| Crystal | Case | Method | Remark | Final-state partial charge on Si from Bader analysis, including the charge of the core hole [e] | Adsorbate's uptake of Bader electrons in response to core ionisation (overstates the charge transfer) |
|---|---|---|---|---|---|
| α-cristobalite SiO2(101) with 4.9 single silanols per nm² | Si atom (in C6H18BiClSbSi2; bonded to 3 C and Sb; one of 2 alike) of the adsorbed product of the step O-BiCl2* + Sb(SiMe3)3 → O-BiCl(Sb(SiMe3)2)* + SiMe3Cl (earlier: BiCl3 binds at O-H and loses Cl as HCl), coverage 0.61 per nm² | r2SCAN on r2SCAN+rVV10 geometries | the product may have lower forms; less sure, as electrons probably drifted into a level that the hole pulls down | 1.28 | 0.09 |